First-principles data

Task: estimate the DFT-HSE06 result for Al3Ga3P4N2 (space group No. 156) (-3.6% equibiaxial strain in (11-20), other strain components zero).
Answer: mean distance to the nearest neighbour 2.095 Å, shortest distance from P to its first shell of neighbours 2.220 Å and longest distance from P to its first shell of neighbours 2.280 Å